Formula  Symmetry  Functional  Result
cubic HgTl  Pm-3m, cubic  r2SCAN  electrons per atom (filled shells, Hg 5d) 9.9; band centre from the Fermi level (filled shells, Hg 5d) -7.35 eV; electrons per atom (filled shells, Tl 6s) 1.8; band centre from the Fermi level (filled shells, Tl 6s) -5.92 eV; electrons per atom (filled shells, Tl 6p) 1.8; band centre from the Fermi level (filled shells, Tl 6p) -3.28 eV
monoclinic Ac2WN4  C2/m, monoclinic  r2SCAN  electrons per atom (filled shells, Ac 6d) 1.3; band centre from the valence band top (filled shells, Ac 6d) -2.37 eV; electrons per atom (filled shells, Ac 5f) 0.4; band centre from the valence band top (filled shells, Ac 5f) -1.89 eV; electrons per atom (filled shells, W 5d) 3.7; band centre from the valence band top (filled shells, W 5d) -3.37 eV
hexagonal Y3NiAl3Ge2  P-62m, hexagonal  r2SCAN  electrons per atom (filled shells, Ge 4s) 1.3; band centre from the Fermi level (filled shells, Ge 4s) -9.13 eV; electrons per atom (filled shells, Ge 4p) 3.0; band centre from the Fermi level (filled shells, Ge 4p) -3.00 eV
orthorhombic UO2Br  Cmcm, orthorhombic  r²SCAN+rVV10  electrons per atom (filled shells, U 6d) 1.6; band centre from the valence band top (filled shells, U 6d) -4.49 eV; electrons per atom (filled shells, U 5f) 2.6; band centre from the valence band top (filled shells, U 5f) -2.03 eV; electrons per atom (filled shells, O 2p) 4.5; band centre from the valence band top (filled shells, O 2p) -3.92 eV
orthorhombic CrSn2Se4  Pbam, orthorhombic  r2SCAN  electrons per atom (filled shells, Cr 3d) 4.7; band centre from the Fermi level (filled shells, Cr 3d) -2.23 eV; electrons per atom (filled shells, Sn 5s) 1.7; band centre from the Fermi level (filled shells, Sn 5s) -6.00 eV; electrons per atom (filled shells, Sn 5p) 1.8; electrons per atom (filled shells, Se 4p) 4.5
orthorhombic Ca3Ni6Sb4As2  Immm, orthorhombic  r2SCAN  electrons per atom (filled shells, As 4s) 1.7; band centre from the Fermi level (filled shells, As 4s) -12.21 eV; electrons per atom (filled shells, As 4p) 4.0; band centre from the Fermi level (filled shells, As 4p) -4.52 eV
monoclinic GaTi5S8  C2/m, monoclinic  r2SCAN  electrons per atom (filled shells, Ga 4s) 1.9; band centre from the Fermi level (filled shells, Ga 4s) -5.10 eV; electrons per atom (filled shells, Ga 4p) 0.9; electrons per atom (filled shells, Ti 3d) 2.8; band centre from the Fermi level (filled shells, Ti 3d) -3.09 eV; electrons per atom (filled shells, S 3p) 4.6
hexagonal PtZn5  P-62m, hexagonal  r2SCAN  electrons per atom (filled shells, Pt 5d) 9.4; band centre from the Fermi level (filled shells, Pt 5d) -3.62 eV; electrons per atom (filled shells, Zn 3d) 10; band centre from the Fermi level (filled shells, Zn 3d) -7.78 eV
tetragonal Co4ZnGe6  I-42m, tetragonal  r2SCAN  electrons per atom (filled shells, Co 3d) 8.1; band centre from the Fermi level (filled shells, Co 3d) -2.23 eV; electrons per atom (filled shells, Zn 3d) 10; band centre from the Fermi level (filled shells, Zn 3d) -7.57 eV; electrons per atom (filled shells, Ge 4s) 1.5; band centre from the Fermi level (filled shells, Ge 4s) -9.10 eV
orthorhombic PbCuO2Cl  Cmcm, orthorhombic  r²SCAN+U  electrons per atom (filled shells, O 2p) 4.9; band centre from the valence band top (filled shells, O 2p) -3.08 eV; electrons per atom (filled shells, Cl 3p) 5.5; band centre from the valence band top (filled shells, Cl 3p) -1.86 eV
Nb3GaCN  P-3m1  r2SCAN  electrons per atom (filled shells, Nb 4d) 3.8; band centre from the Fermi level (filled shells, Nb 4d) -3.61 eV; electrons per atom (filled shells, Ga 4s) 1.1; band centre from the Fermi level (filled shells, Ga 4s) -6.65 eV; electrons per atom (filled shells, Ga 4p) 2.1; band centre from the Fermi level (filled shells, Ga 4p) -3.22 eV
orthorhombic Pd3AuSn2  Pmc21, orthorhombic  r2SCAN  electrons per atom (filled shells, Pd 4d) 9.4; band centre from the Fermi level (filled shells, Pd 4d) -3.24 eV; electrons per atom (filled shells, Au 5d) 9.7; band centre from the Fermi level (filled shells, Au 5d) -5.09 eV; electrons per atom (filled shells, Sn 5s) 1.4; band centre from the Fermi level (filled shells, Sn 5s) -8.24 eV
monoclinic Eu2P3O10  Cm, monoclinic  r2SCAN  electrons per atom (filled shells, Eu 5d) 0.9; band centre from the Fermi level (filled shells, Eu 5d) -5.56 eV; electrons per atom (filled shells, Eu 4f) 6.5; band centre from the Fermi level (filled shells, Eu 4f) -0.71 eV; electrons per atom (filled shells, P 3p) 1.0; band centre from the Fermi level (filled shells, P 3p) -7.28 eV
orthorhombic MgNiSnO4  Imma, orthorhombic  r²SCAN+U  electrons per atom (filled shells, Ni 3d) 8.2; band centre from the valence band top (filled shells, Ni 3d) -2.65 eV; electrons per atom (filled shells, Sn 5s) 0.6; band centre from the valence band top (filled shells, Sn 5s) -7.12 eV; electrons per atom (filled shells, Sn 5p) 0.9; band centre from the valence band top (filled shells, Sn 5p) -4.83 eV
monoclinic Ba2Pd2As  C2/m, monoclinic  r²SCAN+rVV10  electrons per atom (filled shells, Ba 5p) 6.0; band centre from the Fermi level (filled shells, Ba 5p) -13.75 eV; electrons per atom (filled shells, Pd 4d) 9.5; band centre from the Fermi level (filled shells, Pd 4d) -2.72 eV; electrons per atom (filled shells, As 4s) 1.7; band centre from the Fermi level (filled shells, As 4s) -10.72 eV
tetragonal KLiF2  P4/nmm, tetragonal  r2SCAN  electrons per atom (filled shells, K 3p) 6.0; band centre from the valence band top (filled shells, K 3p) -9.83 eV; electrons per atom (filled shells, F 2p) 5.8; band centre from the valence band top (filled shells, F 2p) -0.91 eV
rhombohedral Li3Cu3MnO8  R-3m, rhombohedral  r²SCAN+U  electrons per atom (filled shells, Cu 3d) 8.9; band centre from the valence band top (filled shells, Cu 3d) -4.52 eV; electrons per atom (filled shells, Mn 3d) 4.8; band centre from the valence band top (filled shells, Mn 3d) -3.65 eV; electrons per atom (filled shells, O 2p) 5.0; band centre from the valence band top (filled shells, O 2p) -2.52 eV
Pd8GaAl2  Immm  r2SCAN  electrons per atom (filled shells, Al 3p) 2.0; band centre from the Fermi level (filled shells, Al 3p) -3.66 eV
monoclinic Ce2NbWN6  P21/c, monoclinic  r2SCAN  electrons per atom (filled shells, W 5d) 3.4; band centre from the Fermi level (filled shells, W 5d) -5.04 eV; electrons per atom (filled shells, N 2p) 4.0; band centre from the Fermi level (filled shells, N 2p) -3.71 eV
orthorhombic V3Ir5  Cmmm, orthorhombic  r2SCAN  electrons per atom (filled shells, V 3d) 3.8; band centre from the Fermi level (filled shells, V 3d) -2.44 eV; electrons per atom (filled shells, Ir 5d) 7.9; band centre from the Fermi level (filled shells, Ir 5d) -3.73 eV
orthorhombic CsNbB2O6  Pmn21, orthorhombic  r2SCAN  electrons per atom (filled shells, Cs 5p) 6.0; band centre from the valence band top (filled shells, Cs 5p) -6.00 eV; electrons per atom (filled shells, Nb 4d) 2.6; band centre from the valence band top (filled shells, Nb 4d) -3.48 eV; electrons per atom (filled shells, B 2p) 1.1; band centre from the valence band top (filled shells, B 2p) -4.47 eV
orthorhombic Mg2NiPdGe2  Ibam, orthorhombic  r2SCAN  electrons per atom (filled shells, Ge 4p) 3.6; band centre from the Fermi level (filled shells, Ge 4p) -3.19 eV
orthorhombic Ni3Si2  Cmcm, orthorhombic  r2SCAN  electrons per atom (filled shells, Ni 3d) 8.9; band centre from the Fermi level (filled shells, Ni 3d) -2.58 eV; electrons per atom (filled shells, Si 3p) 3.0; band centre from the Fermi level (filled shells, Si 3p) -4.99 eV
tetragonal La5Pt4AuAl15  I4mm, tetragonal  r2SCAN  electrons per atom (filled shells, La 5d) 2.2; band centre from the Fermi level (filled shells, La 5d) -2.13 eV; electrons per atom (filled shells, La 4f) 0.1; band centre from the Fermi level (filled shells, La 4f) -1.63 eV; electrons per atom (filled shells, Pt 5d) 9.0; band centre from the Fermi level (filled shells, Pt 5d) -3.81 eV
La2RhPdZn  P21/m  r2SCAN  electrons per atom (filled shells, La 5d) 2.2; band centre from the Fermi level (filled shells, La 5d) -2.22 eV; electrons per atom (filled shells, La 4f) 0.2; band centre from the Fermi level (filled shells, La 4f) -2.00 eV; electrons per atom (filled shells, Rh 4d) 8.4; band centre from the Fermi level (filled shells, Rh 4d) -2.56 eV
BaCaPdAg  R3m  r2SCAN  electrons per atom (filled shells, Ba 5p) 6.0; band centre from the Fermi level (filled shells, Ba 5p) -14.11 eV; electrons per atom (filled shells, Pd 4d) 9.7; band centre from the Fermi level (filled shells, Pd 4d) -2.61 eV; electrons per atom (filled shells, Ag 4d) 9.9; band centre from the Fermi level (filled shells, Ag 4d) -5.08 eV
Mg2Rh5InSi2  P4/mbm  r2SCAN  electrons per atom (filled shells, Rh 4d) 8.6; band centre from the Fermi level (filled shells, Rh 4d) -2.71 eV; electrons per atom (filled shells, In 5s) 1.1; band centre from the Fermi level (filled shells, In 5s) -6.50 eV; electrons per atom (filled shells, In 5p) 2.2; band centre from the Fermi level (filled shells, In 5p) -3.38 eV
trigonal NaAgInCl6  P312, trigonal  r²SCAN+rVV10  electrons per atom (filled shells, Ag 4d) 9.6; band centre from the Fermi level (filled shells, Ag 4d) -3.17 eV; electrons per atom (filled shells, In 5s) 0.8; band centre from the Fermi level (filled shells, In 5s) -6.99 eV; electrons per atom (filled shells, In 5p) 1.4; electrons per atom (filled shells, Cl 3p) 5.5
monoclinic MgRh6Zn  C2/m, monoclinic  r2SCAN  electrons per atom (filled shells, Rh 4d) 8.4; band centre from the Fermi level (filled shells, Rh 4d) -2.67 eV; electrons per atom (filled shells, Zn 3d) 10; band centre from the Fermi level (filled shells, Zn 3d) -7.10 eV
orthorhombic Cs2TiO(P2O7)  Pnma, orthorhombic  r2SCAN  electrons per atom (filled shells, Cs 5p) 6.0; band centre from the valence band top (filled shells, Cs 5p) -5.74 eV; electrons per atom (filled shells, Ti 3d) 2.1; band centre from the valence band top (filled shells, Ti 3d) -2.42 eV; electrons per atom (filled shells, P 3p) 1.1; band centre from the valence band top (filled shells, P 3p) -4.90 eV
C13H19NO2  P-1  r²SCAN+rVV10  electrons per atom (filled shells, C 2p) 2.9; band centre from the valence band top (filled shells, C 2p) -5.37 eV; electrons per atom (filled shells, H 1s) 0.7; band centre from the valence band top (filled shells, H 1s) -5.63 eV; electrons per atom (filled shells, O 2p) 4.6; band centre from the valence band top (filled shells, O 2p) -3.81 eV
orthorhombic Nb14RhPd  Cmmm, orthorhombic  r2SCAN  electrons per atom (filled shells, Nb 4d) 4.2; band centre from the Fermi level (filled shells, Nb 4d) -1.85 eV; electrons per atom (filled shells, Rh 4d) 8.2; band centre from the Fermi level (filled shells, Rh 4d) -3.25 eV; electrons per atom (filled shells, Pd 4d) 9.1; band centre from the Fermi level (filled shells, Pd 4d) -4.09 eV